Computed values

DFT (r2SCAN) run on V2CoIrSi2 [Pm] finished: mean electron effective mass = 0.44 electron masses
DFT (r2SCAN) run on AcRh₂O₆ (actinium rhodium oxide) [P3̄1m, no. 162] finished: mean electron effective mass = 13.00 electron masses
r2SCAN+rVV10 run on C₁₈H₂₀N₆O₆ [P1̄, no. 2] finished: mean electron effective mass = 6.20 electron masses
DFT (r2SCAN) run on KCoUN₃ (potassium cobalt uranium nitride) [P2₁/m, no. 11] finished: mean electron effective mass = 10.00 electron masses
r2SCAN+rVV10 run on C₁₄H₁₄BrF₃O₂ [P1̄, no. 2] finished: mean electron effective mass = 2.90 electron masses
r2SCAN+rVV10 run on SiCl₄ [P2₁/c, no. 14] finished: mean electron effective mass = 0.78 electron masses
r2SCAN+U+rVV10 run on SrMnCl₄ (strontium manganese chloride) [I4₁/amd, no. 141] finished: mean electron effective mass = 1.50 electron masses
r2SCAN+U run on Tl₂U₃TaO₁₂ (thallium uranium tantalum oxide) [P1̄, no. 2] finished: mean electron effective mass = 36.00 electron masses